Simulation summary

## SiC (P63mc), Al_i at the 90° C-core Shockley partial in the basal plane, 4H polytype, Burgers vector 1/3⟨1-100⟩, line along ⟨11-20⟩, glide plane (0001), core structure: glide set, with the double-period reconstruction, one defect per 12.3 Å of line
dielectric-dependent r2SCAN hybrid on r2SCAN geometries results
remark: the same calculation in r2SCAN missed its lab check in Si
defect–dislocation binding energy at midgap E_F, q = +1 at the core and q = +3 in the bulk, positive for attraction: 3.73 eV

## GaN (P63mc), interstitial sodium at an a-type threading edge dislocation (TED), Burgers vector 1/3⟨11-20⟩, line along [0001], glide plane (1-100), core structure: 5/7 ring, one defect per 10.4 Å of line
HSE06 on r2SCAN geometries results
remark: the same calculation in r2SCAN missed its lab check in Si
defect–dislocation binding energy for q = +1, positive for attraction: 3.27 eV

## Ta (Im-3m), mixed 1/2⟨111⟩ dislocation (character angle 71°) with an He interstitial, b = 1/2⟨111⟩, ξ ∥ ⟨111⟩, (110) glide plane, defect repeated periodically every 8.5 Å along the line
PBEsol results
remark: the same calculation in r2SCAN missed its lab check
defect–dislocation binding energy, positive for attraction: 0.63 eV

## GaSb (F-43m), Zn substituting for Ga at the Sb core of a 30° Shockley partial, Burgers vector 1/6⟨112⟩, line along ⟨110⟩, glide plane (111), core structure: glide set, with its core atoms paired along the line, one defect per 17.3 Å of line
HSE06 on r2SCAN geometries results
remark: the same calculation in r2SCAN missed its lab check in Si; includes the potential of a charged line, which depends on the cell; an electronic state is unsure
defect–dislocation binding energy for q = -1, positive for attraction: 0.29 eV

## Au (Fm-3m), interstitial Au at the 1/2⟨110⟩ 60° dislocation, Burgers vector 1/2⟨110⟩, line along ⟨110⟩, glide plane (111), one defect per 8.7 Å of line
PBEsol results
remark: the same calculation in r2SCAN missed its lab check in other metals; may not be converged with the cell's size
defect–dislocation binding energy, positive for attraction: 2.38 eV

## GaAs (F-43m), Si_As substitutional defect in the As core of a pure-edge Lomer dislocation, Burgers vector 1/2⟨110⟩, line along ⟨110⟩, glide plane (001), core structure: 5/7 ring, one defect per 16.0 Å of line
dielectric-dependent r2SCAN hybrid on r2SCAN geometries results
remark: the same calculation in r2SCAN missed its lab check in Si; includes the potential of a charged line, which depends on the cell; the crystal between the cell's cores is strongly sheared
defect–dislocation binding energy for q = -1, positive for attraction: 0.83 eV

## InP (F-43m), S substituting for P at the P core of a 90° Shockley partial, Burgers vector 1/6⟨112⟩, line along ⟨110⟩, glide plane (111), core structure: glide set, with the double-period reconstruction, one defect per 16.7 Å of line
r²SCAN results
remark: this method missed its lab check in Si; only the best place tried, as it's hardly bound or is repelled; includes the potential of a charged line, which depends on the cell
defect–dislocation binding energy for q = +1, positive for attraction: 0.00 eV

## Si (Fd-3m), vanadium interstitial at the 30° Shockley partial, Burgers vector 1/6⟨112⟩, line along ⟨110⟩, glide plane (111), core structure: glide set, with its core atoms paired along the line, one defect per 15.4 Å of line
HSE06 on r2SCAN geometries results
remark: the same calculation in r2SCAN missed its lab check
defect–dislocation binding energy for q = +1, positive for attraction: 0.25 eV
defect–dislocation binding energy for q = +2, positive for attraction: 0.15 eV
defect–dislocation binding energy for q = 0, positive for attraction: 0.25 eV